Simulation summary

C16H9ClO4 (space group P-1, No. 2) / HSE06 / computed E_g 3.7 eV